When Al-terminated θ-CuAl2(001) with one adsorbed N atom per cell (144 Å² surface cell) is calculated with r2SCAN + Boltzmann transport (remark: this method missed its lab check on pure metals), the non-specularity 1 − p of electron scattering (0 if specular) is 0.347, the surface-scattering contribution to the resistivity–thickness product per surface, thick-film limit is 6.90 μΩ cm nm, the cross section for diffuse scattering per defect is 23.4 Å² and the rise in ρd above the clean-surface value, normalised to one defect per nm² is 4.66 μΩ cm nm.
We ran LAK + Boltzmann transport on a (010) face of NiSi in the MnP structure carrying 0.5 monolayer of its constituent atoms distributed randomly over lattice sites (mean value from 2 model surfaces, 114 Å² per periodic surface cell) (remark: the same calculation in r2SCAN missed its lab check on pure metals) and found that its non-specularity 1 − p of electron scattering (0 if specular) is 0.854, its resistivity size-effect coefficient per surface, Δρ × t, thick-film limit, average over current directions is 18.57 μΩ cm nm, its resistivity increase due to surface scattering times film thickness, per surface, for thick films carrying current along [100] is 14.92 μΩ cm nm and its resistivity increase due to surface scattering times film thickness, per surface, for thick films carrying current along [001] is 22.23 μΩ cm nm.
When a single chlorine atom per cell adsorbed on the (110) face of fluorite-phase PtAl2 (periodic surface cell of 148 Å²) is calculated with LAK + Boltzmann transport (remark: the same calculation in r2SCAN missed its lab check on pure metals), the non-specularity 1 − p of electron scattering (0 if specular) is 0.450, the resistivity size-effect coefficient per surface, Δρ × t, thick-film limit, average over current directions is 6.55 μΩ cm nm, the resistivity increase due to surface scattering times film thickness, per surface, for thick films carrying current along [1-10] is 5.63 μΩ cm nm, the resistivity increase due to surface scattering times film thickness, per surface, for thick films carrying current along [001] is 7.47 μΩ cm nm, the cross section for diffuse scattering per defect is 14.0 Å² and the rise in ρd above the clean-surface value, normalised to one defect per nm² is 2.04 μΩ cm nm.
When bcc Mo(211) with an ordered adlayer of one H atom per primitive surface cell (single primitive cell in the surface plane, no lateral supercell) is calculated with PBEsol + Boltzmann transport (remark: the same calculation in r2SCAN missed its lab check; the layer's order was imposed; the layer has no moiré or disorder to scatter from), the non-specularity 1 − p of electron scattering (0 if specular) is 0.434, the resistivity size-effect coefficient per surface, Δρ × t, thick-film limit, average over current directions is 4.84 μΩ cm nm, the resistivity increase due to surface scattering times film thickness, per surface, for thick films carrying current along [1-1-1] is 4.13 μΩ cm nm and the resistivity increase due to surface scattering times film thickness, per surface, for thick films carrying current along [01-1] is 5.54 μΩ cm nm.
We ran r2SCAN + Boltzmann transport on Si-terminated fluorite NiSi2(111) under a thin melt-quenched Si3N4 layer (layer of 51 atoms per nm², mean of 2 samples, cut with its top layer 0.78 Å above the next (Ni) layer, 151 Å² surface cell) (remark: this method missed its lab check on pure metals; a learned potential made the layer) and found that its non-specularity 1 − p of electron scattering (0 if specular) is 0.740 and its surface-scattering contribution to the resistivity–thickness product per surface, thick-film limit is 22.44 μΩ cm nm.
We ran PBEsol + Boltzmann transport on Si-terminated fluorite CoSi2(111) with one adsorbed Al atom per cell (cut with its top layer 0.77 Å above the next (Co) layer, 147 Å² surface cell) (remark: the same calculation in r2SCAN missed its lab check on pure metals) and found that its non-specularity 1 − p of electron scattering (0 if specular) is 0.416, its surface-scattering contribution to the resistivity–thickness product per surface, thick-film limit is 7.72 μΩ cm nm, its cross section for diffuse scattering per defect is 11.9 Å² and its rise in ρd above the clean-surface value, normalised to one defect per nm² is 2.22 μΩ cm nm.
We ran LAK + Boltzmann transport on Pnma Rh2Si(010) under a thin melt-quenched Al2O3 layer (layer atom density 50 per nm², sample mean (N = 2), simulation cell area 80 Å²) (remark: the same calculation in r2SCAN missed its lab check on pure metals; a learned potential made the layer; a wider cell would probably scatter more) and found that its non-specularity 1 − p of electron scattering (0 if specular) is 0.687, its resistivity size-effect coefficient per surface, Δρ × t, thick-film limit, average over current directions is 16.47 μΩ cm nm, its resistivity increase due to surface scattering times film thickness, per surface, for thick films carrying current along [100] is 21.87 μΩ cm nm and its resistivity increase due to surface scattering times film thickness, per surface, for thick films carrying current along [001] is 11.06 μΩ cm nm.
When melt-quenched SiO2 thin film on CsCl-type NiAl(110) (layer atom density 39 per nm², sample mean (N = 2), simulation cell area 93 Å²) is calculated with PBEsol + Boltzmann transport (remark: the same calculation in r2SCAN missed its lab check on pure metals; a learned potential made the layer), the non-specularity 1 − p of electron scattering (0 if specular) is 0.590, the resistivity size-effect coefficient per surface, Δρ × t, thick-film limit, average over current directions is 8.13 μΩ cm nm, the resistivity increase due to surface scattering times film thickness, per surface, for thick films carrying current along [001] is 6.39 μΩ cm nm and the resistivity increase due to surface scattering times film thickness, per surface, for thick films carrying current along [1-10] is 9.87 μΩ cm nm.